Simulation summary

| Crystal | System | Theory | Remark | Result |
|---|---|---|---|---|
| amorphous HfO2 surface bearing 6.7 OH groups per nm² | reaction ZrCl4 → ZrCl3* + Cl*, at a gas pressure of 10 Pa, in a 1.19 nm² simulation cell | transition-state theory on rev-vdW-DF2//r2SCAN+rVV10 | this method missed its lab check on sticking probabilities; includes a surface proton's move; one patch of a glass that a learned potential made; the product can fall back, so it assumes a further step that takes 1 s | log10 of the net rate per site in s⁻¹, ignoring competing reactions (150 °C) -3.6; log10 of the net rate per site in s⁻¹, ignoring competing reactions (250 °C) -2.8; log10 of the net rate per site in s⁻¹, ignoring competing reactions (350 °C) -2.2; log10 of the net rate per site in s⁻¹, ignoring competing reactions (450 °C) -2.0 |
| amorphous Al2O3 with 7.2 OH per nm² | reaction O-H* + Mo(NMe2)4 → O-Mo(NMe2)3* + HNMe2 (Mo(NMe2)4 = tetrakis(dimethylamido)molybdenum) at a full inhibitor layer of (dimethylamino)trimethylsilane (bound by SiMe3(NMe2) + H* → SiC3H9* + C2H7N; 2.7 per nm²), less one molecule per cell,, 1.11 nm² cell, gas at 10 Pa | transition-state theory on r2SCAN+rVV10 | not checked against measurements; its electronic state is in doubt; one patch of a glass that a learned potential made; the slab has a lower form; with estimated vibrations | log10 of the net rate per site in s⁻¹, ignoring competing reactions (150 °C) -6.7; log10 of the net rate per site in s⁻¹, ignoring competing reactions (250 °C) -6.3; log10 of the net rate per site in s⁻¹, ignoring competing reactions (350 °C) -6.0 |
| amorphous Ta2O5 surface bearing 4.7 OH groups per nm² | reaction O-H* + MoO2Cl2 → O-MoO2Cl* + HCl at a full inhibitor layer of (dimethylamino)trimethylsilane (bound by SiMe3(NMe2) + H* → SiC3H9* + C2H7N; 3.9 per nm²), at a gas pressure of 10 Pa, in a 1.27 nm² simulation cell | transition-state theory on r2SCAN+rVV10 | not checked against measurements; from a constrained structure, not a true saddle; one patch of a glass that a learned potential made; the constraint may raise the top; the slab has a lower form; the true top may be higher; with estimated vibrations | log10 of the net rate per site in s⁻¹, ignoring competing reactions (250 °C) -21.4; log10 of the net rate per site in s⁻¹, ignoring competing reactions (400 °C) -17.0; log10 of the net rate per site in s⁻¹, ignoring competing reactions (550 °C) -14.2 |
| bare Cu(111) | reaction [C4H9S]* + RuCp2 → C5H5* + [C4H9S]Ru(C5H5) (RuCp2 = bis(cyclopentadienyl)ruthenium) at a full inhibitor layer of butanethiol (bound by BuSH → C4H9S* + ½ H2; 6.1 per nm²), less one molecule per cell,, 1.48 nm² cell, gas at 10 Pa | transition-state theory on optB88-vdW//r2SCAN+rVV10 | not checked against measurements; from a constrained structure, not a true saddle; the products lie above the transition state; the top may be a constrained point on the way into the layer; with estimated vibrations | log10 of the net rate per site in s⁻¹, ignoring competing reactions (150 °C) -27.5; log10 of the net rate per site in s⁻¹, ignoring competing reactions (250 °C) -21.0; log10 of the net rate per site in s⁻¹, ignoring competing reactions (350 °C) -16.6 |
| clean TiN(100) | reaction MoOF4 → MoOF3* + F* at a full inhibitor layer of acetic acid (bound by AcOH → C2H3O2* + ½ H2; 5.6 per nm²), less one molecule per cell,, at a gas pressure of 10 Pa, in a 1.78 nm² simulation cell | transition-state theory on rev-vdW-DF2//r2SCAN+rVV10 | not checked against measurements; the product can fall back, so it assumes a further step that takes 1 s; with estimated vibrations | log10 of the net rate per site in s⁻¹, ignoring competing reactions (250 °C) -6.1; log10 of the net rate per site in s⁻¹, ignoring competing reactions (400 °C) -4.7; log10 of the net rate per site in s⁻¹, ignoring competing reactions (550 °C) -3.8 |
| bare W(110) | reaction HfCp2Me2 → Hf(C5H5)2Me* + Me* (HfCp2Me2 = bis(cyclopentadienyl)dimethylhafnium) at a full inhibitor layer of aniline (bound by aniline → C6H6N* + ½ H2; 2.0 per nm²), 1.48 nm² cell, gas at 10 Pa | transition-state theory on optB88-vdW//r2SCAN+rVV10 | not checked against measurements; from a constrained structure, not a true saddle; the product can fall back, so it assumes a further step that takes 1 s; with estimated vibrations | log10 of the net rate per site in s⁻¹, ignoring competing reactions (150 °C) -15.9; log10 of the net rate per site in s⁻¹, ignoring competing reactions (250 °C) -16.1; log10 of the net rate per site in s⁻¹, ignoring competing reactions (350 °C) -16.1 |
| clean (110) surface of molybdenum | reaction MoO2Cl2 → MoO2Cl* + Cl* at a full inhibitor layer of butanoic acid (bound by nPrCOOH → C4H7O* + O* + ½ H2; 3.9 per nm²), less one molecule per cell,, at a gas pressure of 10 Pa, in a 1.54 nm² simulation cell | transition-state theory on rev-vdW-DF2//r2SCAN+rVV10 | not checked against measurements; the product can fall back, so it assumes a further step that takes 1 s; with estimated vibrations | log10 of the net rate per site in s⁻¹, ignoring competing reactions (250 °C) -3.2; log10 of the net rate per site in s⁻¹, ignoring competing reactions (400 °C) -2.5; log10 of the net rate per site in s⁻¹, ignoring competing reactions (550 °C) -2.6 |
| amorphous TiO2 surface bearing 4.1 OH groups per nm² | reaction O-H* + Ru(dmbd)(CO)3 → O-Ru(CO)3(dmbd·H)* (Ru(dmbd)(CO)3 = tricarbonyl(2,3-dimethylbutadiene)ruthenium), at a gas pressure of 10 Pa, in a 1.46 nm² simulation cell | transition-state theory on ωB97M-V//r2SCAN+rVV10 | r2SCAN+rVV10 missed its lab check on sticking probabilities; a lower path may exist; its electronic state is in doubt; one patch of a glass that a learned potential made; the product can fall back, so it assumes a further step that takes 1 s | log10 of the net rate per site in s⁻¹, ignoring competing reactions (150 °C) -7.1; log10 of the net rate per site in s⁻¹, ignoring competing reactions (250 °C) -8.6; log10 of the net rate per site in s⁻¹, ignoring competing reactions (350 °C) -9.7; log10 of the net rate per site in s⁻¹, ignoring competing reactions (450 °C) -10.4 |
| Cu2O(100) with 5.6×10¹⁴ cm⁻² bridging OH (copper native oxide model) | reaction [C4H12NSi]* + Ru(tmm)(CO)3 → [C4H12NSi]Ru(tmm)(CO)2* + CO (Ru(tmm)(CO)3 = tricarbonyl(trimethylenemethane)ruthenium) at a full inhibitor layer of bis(dimethylamino)dimethylsilane (bound by SiMe2(NMe2)2 + H* → SiC4H12N* + C2H7N; 1.4 per nm²), at a gas pressure of 10 Pa, in a 1.43 nm² simulation cell | transition-state theory on r2SCAN+rVV10 | not checked against measurements; an unconfirmed saddle; with estimated vibrations | log10 of the net rate per site in s⁻¹, ignoring competing reactions (150 °C) -20.1; log10 of the net rate per site in s⁻¹, ignoring competing reactions (250 °C) -16.5; log10 of the net rate per site in s⁻¹, ignoring competing reactions (350 °C) -14.0 |
| amorphous WO3 with an OH density of 4.1 nm⁻², as a model of native W oxide | reaction C2H5O* → C2H4 + O* + H* at a full inhibitor layer of ethanol (bound by EtOH + OH* → C2H5O* + H2O; 3.4 per nm²), A = 1.46 nm² per cell | transition-state theory on optB88-vdW//r2SCAN+rVV10 | r2SCAN+rVV10 missed its lab check on layers' densities and losses; a lower path may exist; may be too low, as electrons probably enter the slab's coarsely sampled conduction band; one patch of a glass that a learned potential made; the loss may only thin the layer; with estimated vibrations | log10 of the net rate per site in s⁻¹, ignoring competing reactions (150 °C) -4.8; log10 of the net rate per site in s⁻¹, ignoring competing reactions (250 °C) -1.4; log10 of the net rate per site in s⁻¹, ignoring competing reactions (350 °C) 1.0; log10 of the net rate per site in s⁻¹, ignoring competing reactions (450 °C) 2.7 |
| amorphous SiO2 with 4.1 OH per nm² | reaction Mo(cht)(CO)3 → Mo(cht)(CO)2* + CO (Mo(cht)(CO)3 = tricarbonyl(cycloheptatriene)molybdenum), 1.45 nm² cell, gas at 10 Pa | transition-state theory on HSE06-D3(BJ)//r2SCAN+rVV10 | r2SCAN+rVV10 missed its lab check on sticking probabilities; one patch of a glass that a learned potential made; the slab has a lower form | log10 of the net rate per site in s⁻¹, ignoring competing reactions (150 °C) -8.7; log10 of the net rate per site in s⁻¹, ignoring competing reactions (250 °C) -7.2; log10 of the net rate per site in s⁻¹, ignoring competing reactions (350 °C) -6.3; log10 of the net rate per site in s⁻¹, ignoring competing reactions (450 °C) -5.5 |
| amorphous Si3N4 with 4.3 NH2 and 4.3 NH per nm² | reaction toluidine → C7H8N* + H* (by N-H scission, opening one of the surface's Si-N bonds; toluidine = p-toluidine), 1.16 nm² cell, gas at 10 Pa | transition-state theory on ωB97M-V//r2SCAN+rVV10 | r2SCAN+rVV10 missed its lab check on sticking probabilities; its edge-sharing tetrahedra may be unusually reactive; one patch of a glass that a learned potential made; the slab has a lower form | log10 of the net rate per site in s⁻¹, ignoring competing reactions (150 °C) -10.6; log10 of the net rate per site in s⁻¹, ignoring competing reactions (250 °C) -8.9; log10 of the net rate per site in s⁻¹, ignoring competing reactions (350 °C) -7.8; log10 of the net rate per site in s⁻¹, ignoring competing reactions (450 °C) -7.0 |